Compound, Symmetry, System, Theory, Remark, Result
NbMoGe4, "C2/m, monoclinic", "(110) slab, thickness t = 9.3 Å", r²SCAN, -, DOS within ~0.2 eV of EF 0.540 states/eV per atom
CaIrO3, "P6322, hexagonal", "Ir-site Cr, substitution level 1/6", MS0, doubtful: it includes the strain energy of another functional's geometry, substitution energy E_sub -4.7 eV
TiNbMoCo, "Imm2, orthorhombic", "(100) slab, thickness t = 8.0 Å", r²SCAN, "doubtful: the cells may differ in a second way, such as a distortion that only some of them made, so their differences needn't come from the stated change", DOS spin polarization near EF -5.81 %; highest spin moment of any atom 1.497 Bohr magnetons
HfZr2Se3Te2S, Cm, -, LDA, doubtful: it includes the strain energy of another functional's geometry, alloy formation enthalpy from the Cm parent compounds HfZr2Se3Te3 and HfZr2Se3S3 9.562 meV/atom
RuPS, "P21/c, monoclinic", "(001) slab, thickness t = 5.4 Å", HSE06, -, computed band gap 0.4 eV
Cd2HgSSe2, "I-4m2, tetragonal", -, PBEsol, -, G_VRH 15.33 GPa; Young's modulus (Voigt–Reuss–Hill average) 42.09 GPa; c11 81.31 GPa; c12 35.52 GPa; c13 49.30 GPa; c33 65.72 GPa
Ta2Si, Pnma, "(100) surface, 10.1 Å film", MS-PBEl, -, WF 3.6 eV
YScAs, P4/nmm, "(100) surface, 4.1 Å film", MACE-MPA-0 (machine-learned potential), -, surface energy σ 1.0 J/m^2
In5GaTe4Se2, "P3m1, trigonal", "In-site Si (site 4 of 5), substitution level 1/15", mBEEF, -, DOS within ~0.4 eV of EF 0.376 states/eV per atom
La8Sb3As2S3, "C2/m, monoclinic", -, MACE-MPA-0 (machine-learned potential), -, mean atomic volume 30 Å^3/atom
Al2PSb, "Pmc21, orthorhombic", "Al-site Pb (site 2 of 2), substitution level 1/16", LDA, doubtful: it includes the strain energy of another functional's geometry, substitution energy E_sub 1.6 eV
MgCdZn3Te5, "Imm2, orthorhombic", "(100) slab, thickness t = 6.6 Å", MS0, -, ionization potential 5.3 eV
MnCu3Al4, P4/mmm, -, HSE06, -, DOS within ~0.2 eV of EF 0.202 states/eV per atom; DOS spin polarization near EF -7.06 %; highest spin moment of any atom 3.458 Bohr magnetons
Ti2Rh, "I4/mmm, tetragonal", "Rh-site Pd, substitution level 1/9", r²SCAN, -, lattice parameter a 3.051 Å; unit-cell edge length c 9.845 Å; average nearest-neighbor distance at the 8-coordinate dopant site 2.701 Å; volume change per atom 0.496 %
ScCuAgAl3, "P63/mmc, hexagonal", -, r²SCAN, -, formation energy -0.3 eV per atom
NaLiPo, "P4/nmm, tetragonal", "neutral Po-site vacancy, vs. pure elements, 24 atoms/cell", WC, -, formation energy 3.4 eV
RhCu8, "I4/mmm, tetragonal", "Cu-site Li (next to 10 Cu and 2 Rh), substitution level 1/24", HSE06, -, substitution energy E_sub -0.3 eV
In3Ga2Al3P8, Cm, -, r2SCAN+D3(BJ), -, computed largest eigenvalue gap in the neighborhood of the Fermi level 1.687 eV; computed E_gap (HOMO-LUMO) 1.687 eV
Hf2Mo2C3, "C2/m, monoclinic", "(110) slab, thickness t = 9.0 Å", r2SCAN+rVV10, -, DOS within ~0.2 eV of EF 0.423 states/eV per atom
inverse Heusler Fe2CoGe, -, -, SCAN, -, DOS within ~0.4 eV of EF 0.642 states/eV per atom; DOS spin polarization near EF -29.56 %; highest spin moment of any atom 2.792 Bohr magnetons
RuRhZnSn, "F-43m, cubic", -, HSE06, -, DOS within ~0.4 eV of EF 0.241 states/eV per atom
TiTaNi2Al3Si, "Pmm2, orthorhombic", -, MACE-MPA-0 (machine-learned potential), -, Debye temperature from elastic constants 408.8 K
Zn7S6Te, "R3m, rhombohedral", "neutral Te-on-Zn antisite (site 2 of 7), vs. pure elements, 42 atoms/cell", BEEF-vdW, doubtful: it includes the strain energy of another functional's geometry, formation energy 4.2 eV
WTi2O6, P-31m, "(10-10) surface, 12.9 Å film", HSE06, -, magnetization M 0.2 μ_B/atom
Rb2CuTaSe4, "Fddd, orthorhombic", "(010) slab, thickness t = 10.4 Å", HSE06, -, computed minimum direct energy gap 2.312 eV
CaY2AlO, "P4/mmm, tetragonal", -, r²SCAN, -, DOS within ~0.4 eV of EF 0.423 states/eV per atom; G_VRH 57.61 GPa; Young's modulus (Voigt–Reuss–Hill average) 138.8 GPa; c11 158.7 GPa; c12 49.60 GPa; c13 37.87 GPa
In2Al2PSb3, "P1, triclinic", "Sb-site Bi (site 2 of 3), substitution level 1/12", HSE06, -, computed largest eigenvalue gap in the neighborhood of the Fermi level 0.742 eV; computed E_gap (HOMO-LUMO) 0.742 eV
Zn2AlNO2, "Cmc21, orthorhombic", "Zn-site Ga, substitution level 1/12", HSE06, doubtful: it includes the strain energy of another functional's geometry, substitution energy E_sub 1.0 eV
Co2CuAl3, "P4/mmm, tetragonal", "(110) slab, thickness t = 10.0 Å", HSE06, -, DOS within ~0.2 eV of EF 0.244 states/eV per atom; DOS spin polarization near EF -16.32 %; highest spin moment of any atom 1.573 Bohr magnetons
Ba2MgAsSb, -, "(100) slab, ~10 Å thick, indexed on the ordered crystal's axes, outermost Ba replaced by Ca", HSE12s, -, conduction band minimum below the vacuum level 2.7 eV
HfNbTi2O8, "Cmmm, orthorhombic", "(010) slab, thickness t = 10.0 Å", r²SCAN, doubtful, highest spin moment of any atom 0.667 Bohr magnetons
Mg3Zr, P63/mmc, "neutral Mg vacancy, 24-atom cell", PBEsol, -, DOS within ~0.4 eV of EF 0.752 states/eV per atom